r²SCAN predicts that Ba3Mg3Ag8 (space group Immm) has an interband ε2 (3 eV) of 4.3 and an interband ε2 (5 eV) of 3.7.

r²SCAN+rVV10 predicts that rhombohedral Ba₂RhCu (space group R3m) has an interband ε2 (0.5 eV) of 52, an interband ε2 (0.75 eV) of 34, an interband ε2 (1 eV) of 22, an interband ε2 (1.25 eV) of 13, an interband ε2 (1.5 eV) of 11 and an interband ε2 (2 eV) of 12.

r²SCAN+rVV10 gives tetragonal Y₈InS₄ (space group I4/m) an interband ε2 (3 eV) of 7.8 and an interband ε2 (5 eV) of 5.3.

r²SCAN gives Ge3Se4 (space group C2/m) an interband ε2 (0.5 eV) of 28, an interband ε2 (0.75 eV) of 20, an interband ε2 (1 eV) of 16, an interband ε2 (1.25 eV) of 8.3, an interband ε2 (1.5 eV) of 7.2 and an interband ε2 (2 eV) of 11.

r²SCAN predicts that monoclinic Ag₂AuZn₂ (space group C2/m) has an interband ε2 (0.5 eV) of 91, an interband ε2 (0.75 eV) of 45, an interband ε2 (1 eV) of 25, an interband ε2 (1.25 eV) of 18, an interband ε2 (1.5 eV) of 13 and an interband ε2 (2 eV) of 7.0.

r²SCAN gives orthorhombic IrGa₂Al (space group Cmcm) an interband ε2 (3 eV) of 17 and an interband ε2 (5 eV) of 12.

r²SCAN gives orthorhombic Pd₅PtSn₄ (space group Immm) an interband ε2 (3 eV) of 12 and an interband ε2 (5 eV) of 7.4.

r²SCAN predicts that VW8Mo4 (space group R-3m) has an interband ε2 (0.5 eV) of 38, an interband ε2 (0.75 eV) of 29, an interband ε2 (1 eV) of 28, an interband ε2 (1.25 eV) of 29, an interband ε2 (1.5 eV) of 30 and an interband ε2 (2 eV) of 26.

r²SCAN+rVV10 gives rhombohedral Y₈As₃PSe₃ (space group R3̄m) an interband ε2 (3 eV) of 6.7 and an interband ε2 (5 eV) of 7.7.

r²SCAN gives orthorhombic Sr₂LaZn₃ (space group Cmmm) an interband ε2 (0.5 eV) of 74, an interband ε2 (0.75 eV) of 50, an interband ε2 (1 eV) of 30, an interband ε2 (1.25 eV) of 20, an interband ε2 (1.5 eV) of 18 and an interband ε2 (2 eV) of 15.

r²SCAN+rVV10 gives hexagonal Eu₅Bi₃ (space group P6₃/mcm) an interband ε2 (3 eV) of 12 and an interband ε2 (5 eV) of 8.2.

r²SCAN gives tetragonal Nb₃Mo₂Pd (space group P4/mmm) an interband ε2 (3 eV) of 20 and an interband ε2 (5 eV) of 15.

r²SCAN predicts that La2RhIr3Sn4 (space group P-4m2) has an interband ε2 (0.5 eV) of 40, an interband ε2 (0.75 eV) of 47, an interband ε2 (1 eV) of 47, an interband ε2 (1.25 eV) of 29, an interband ε2 (1.5 eV) of 19 and an interband ε2 (2 eV) of 15.

r²SCAN predicts that rhombohedral Y₈Ge₃SeS₄ (space group R3̄m) has an interband ε2 (0.5 eV) of 8.1, an interband ε2 (0.75 eV) of 3.6, an interband ε2 (1 eV) of 6.0, an interband ε2 (1.25 eV) of 6.3, an interband ε2 (1.5 eV) of 7.4 and an interband ε2 (2 eV) of 8.6.

r²SCAN predicts that Sc2TiPd9 (space group P4/mmm) has an interband ε2 (0.5 eV) of 20, an interband ε2 (0.75 eV) of 6.9, an interband ε2 (1 eV) of 5.6, an interband ε2 (1.25 eV) of 15, an interband ε2 (1.5 eV) of 34 and an interband ε2 (2 eV) of 32.

r²SCAN+rVV10 gives tetragonal LaScSb (space group P4/nmm) an interband ε2 (0.5 eV) of 33, an interband ε2 (0.75 eV) of 24, an interband ε2 (1 eV) of 18, an interband ε2 (1.25 eV) of 14, an interband ε2 (1.5 eV) of 13 and an interband ε2 (2 eV) of 11.